DFT results

We ran PET-MAD-S 1.6 (machine-learned potential) on Al₆N₅P [P3m1] (+2% biaxial strain in the (0001) plane, other dimensions held) and found that its strain energy per atom is 10.67 meV atom⁻¹ and its average in-plane stress (σ_xx + σ_yy)/2 (tensile > 0) is 7.069 GPa.
We ran PBE on ordered Ga₀.₇₅Al₀.₂₅As₀.₅Sb₀.₅ [R3m] (+2.25% biaxial strain in the (0001) plane, other dimensions held) and found that its strain energy per atom is 9.866 meV atom⁻¹ and its average in-plane stress (σ_xx + σ_yy)/2 (tensile > 0) is 2.574 GPa.
We ran MACE-MPA-0 (machine-learned potential) on Pt2Si [P-62m] (+3% uniaxial strain along [1-100], other dimensions held) and found that its strain energy per atom is 7.211 meV atom⁻¹ and its uniaxial stress (+ tensile, − compressive) is 6.853 GPa.
When In2AlAsSb2 [P3m1] (-1.6% biaxial strain in the (0001) plane) is calculated with PBEsol, the strain energy per atom is 4.895 meV atom⁻¹ and the average in-plane stress (σ_xx + σ_yy)/2 (tensile > 0) is -1.632 GPa.